According to binary-encounter-Bethe (BEB) theory on Hartree-Fock orbitals with an ωB97M-V threshold, gaseous SbCl2(OiPr) (name: dichloro(isopropoxo)antimony) (remark: not checked against measurements) has a total ionisation cross section σ_ion for 100 eV electrons of 18.5 Å², a total ionisation cross section σ_ion for 200 eV electrons of 14.6 Å², a total ionisation cross section σ_ion for 500 eV electrons of 8.49 Å² and a total ionisation cross section σ_ion for 1000 eV electrons of 5.13 Å².

At the binary-encounter-Bethe (BEB) theory on G0W0 levels//ωB97X-D3(BJ) level, gaseous NbO(OH)(OiPr)2 (name: hydroxodiisopropoxooxoniobium) (remark: not checked against measurements) shows a total ionisation cross section σ_ion for 100 eV electrons of 28.6 Å², a total ionisation cross section σ_ion for 200 eV electrons of 23.4 Å², a total ionisation cross section σ_ion for 500 eV electrons of 14.0 Å² and a total ionisation cross section σ_ion for 1000 eV electrons of 8.59 Å².

According to binary-encounter-Bethe (BEB) theory on G0W0 levels//ωB97X-D3(BJ), gaseous TaCl4(hfac) (name: tetrachloro(hexafluoroacetylacetonato)tantalum) (remark: not checked against measurements) has a total ionisation cross section σ_ion for 100 eV electrons of 34.2 Å², a total ionisation cross section σ_ion for 200 eV electrons of 28.8 Å², a total ionisation cross section σ_ion for 500 eV electrons of 17.8 Å² and a total ionisation cross section σ_ion for 1000 eV electrons of 11.1 Å².

According to binary-encounter-Bethe (BEB) theory on G0W0 levels//ωB97X-D3(BJ), gaseous GaHMeCl (name: chlorohydrido(methyl)gallium) (remark: not checked against measurements) has a total ionisation cross section σ_ion for 100 eV electrons of 9.71 Å², a total ionisation cross section σ_ion for 200 eV electrons of 7.78 Å², a total ionisation cross section σ_ion for 500 eV electrons of 4.74 Å² and a total ionisation cross section σ_ion for 1000 eV electrons of 2.96 Å².